{"formula": "tetragonal Al2InGaSb4", "sg": "P-42m", "xc": "GGA-PBEsol", "enthalpy of formation [eV per atom]": -0.1}
{"formula": "tetragonal Pb2SnSe3", "sg": "I4/mmm", "case": "(100)-oriented surface, 6.4 Å film", "xc": "r²SCAN", "WF [eV]": 4.2}
{"formula": "monoclinic Mg2GeSiN4", "sg": "Pc", "xc": "PET-OMAD-S (machine-learned potential)", "shear modulus (VRH average) [GPa]": 92.26, "Hill-averaged Young's modulus [GPa]": 232.6, "Hill-averaged Poisson ratio": 0.260, "longitudinal wave velocity of the polycrystalline aggregate [km s⁻¹]": 8.657, "polycrystalline transverse sound velocity [km s⁻¹]": 4.928, "θD from elastic constants [K]": 728.5}
{"formula": "SnSi2", "sg": "I4/mmm", "case": "(100) surface, 6.7 Å film", "xc": "GGA-PBE", "remark": "doubtful", "near-Fermi-level density of states (DOS, window half-width ≈ 0.2 eV) [states/eV per atom]": 0.490}
{"formula": "rhombohedral GeSb2STe3", "sg": "R3m", "case": "2D sheet, 1 layer", "xc": "PBEsol+SOC", "remark": "doubtful: it includes the strain energy of another functional's geometry", "enthalpy of formation [eV per atom]": -0.1}
{"formula": "tantalum disulfide (TaS2)", "case": "neutral vacancy on the tantalum sublattice (V_Ta) in a sheet, 36-atom cell", "xc": "r²SCAN", "thickness excluding van der Waals radii [Å]": 3.017, "average displacement of first-nearest-neighbor atoms away from the defect site [Å]": 0.032, "maximum atomic displacement in the host lattice [Å]": 0.137}
{"formula": "tetragonal LaRh2InSb", "sg": "I4mm", "case": "(100)-oriented surface, 4.4 Å film", "xc": "GGA-PBEsol", "near-Fermi-level density of states (DOS, window half-width ≈ 0.2 eV) [states/eV per atom]": 0.547}
{"formula": "B2 TiRu", "sg": "Pm-3m", "case": "neutral Ru vacancy, 32-atom cell, Ru-rich", "xc": "revTPSS", "remark": "doubtful: it includes the strain energy of another functional's geometry", "formation enthalpy [eV]": 3.2}
{"formula": "orthorhombic LaYO2I2", "sg": "Imma", "case": "2D sheet, 1 layer", "xc": "r²SCAN+D3(BJ)", "valence band maximum below the vacuum level [eV]": 6.7}
{"formula": "rhombohedral Al2NP", "sg": "R3m", "case": "substitutional magnesium on the aluminum site (Mg_Al) (4-fold site), 1 in 14", "xc": "HSE", "remark": "doubtful", "total magnetic moment per cell [μ_B]": 0.007, "max. atomic spin moment ms [μ_B]": 0.001}
{"formula": "CdI2-type iron(II) bromide", "xc": "rVV10", "enthalpy of formation [eV per atom]": -0.7, "observed": "formation enthalpy = -57.15 kcal/mol (298 K)"}
{"formula": "orthorhombic TiCoCuAl", "sg": "Pmm2", "case": "(110)-oriented surface, 4.4 Å film", "xc": "LDA", "near-Fermi-level density of states (DOS, window half-width ≈ 0.2 eV) [states/eV per atom]": 1.019}
{"formula": "monoclinic SnGeSeTe", "sg": "Pm", "case": "2D sheet, 1 layer", "xc": "PBE0@PBE", "remark": "doubtful", "conduction band minimum below the vacuum level [eV]": 3.6}
{"formula": "tetragonal CuSnO2", "sg": "P4mm", "case": "2D sheet, 2 layers", "xc": "PBE+D3(BJ)", "avg. NN distance rNN [Å]": 2.020, "thickness excluding van der Waals radii [Å]": 5.929, "mean interlayer distance [Å]": 4.380}
{"formula": "monoclinic Sn4SiGe3", "sg": "Pm", "case": "neutral vacancy on the germanium sublattice (V_Ge) (site 3 of 3), 32-atom cell, from the pure elements", "xc": "PET-OMAD-S (machine-learned potential)", "formation enthalpy [eV]": 1.4}
{"formula": "tetragonal CsTlClI", "sg": "P4mm", "case": "(110)-oriented surface, 14.1 Å film", "xc": "HSE06@PBE", "calculated smallest valence-to-conduction band gap at the same k-point [eV]": 3.708}
{"formula": "monoclinic Cu2InAlO4", "sg": "C2/m", "case": "(010)-oriented surface, 4.6 Å film", "xc": "GGA-PBE", "avg. NN distance rNN [Å]": 1.872, "vertical distance between the film's topmost and bottommost nuclei [Å]": 3.316, "shortest interatomic contact [Å]": 1.772}
{"formula": "monoclinic NbMoAs4", "sg": "C2/m", "xc": "r²SCAN+rVV10", "calculated band gap Eg [eV]": 0.0}
{"formula": "zinc-blende aluminum phosphide", "sg": "F-43m", "case": "(110)-oriented surface, 11.7 Å film", "xc": "GGA-PBE", "specific surface energy [J/m²]": 0.9}
{"formula": "3R-gallium selenide", "case": "neutral interstitial lithium (Li_i), 28-atom cell, Ga-rich", "xc": "vdW-DF-C09", "remark": "doubtful: it includes the strain energy of another functional's geometry", "formation enthalpy [eV]": -0.2}
{"formula": "trigonal PbSbAsO6", "sg": "P312", "xc": "LDA", "calculated band gap Eg [eV]": 1.9}
{"formula": "Sn3CGe2", "sg": "P3m1", "case": "(11-20) surface, 4.1 Å film", "xc": "r²SCAN", "conduction band minimum below the vacuum level [eV]": 4.1}
{"formula": "rhombohedral HfZrAuGa3", "sg": "R3m", "case": "substitutional zinc on the gallium site (Zn_Ga), 1 in 12", "xc": "GGA-PBE", "near-Fermi-level density of states (DOS, window half-width ≈ 0.4 eV) [states/eV per atom]": 0.620}
{"formula": "cubic Ge5SiN8", "sg": "F-43m", "xc": "revPBE+D3(BJ)", "calculated widest gap in the density of states around EF [eV]": 2.041, "calculated E_LUMO − E_HOMO [eV]": 2.041}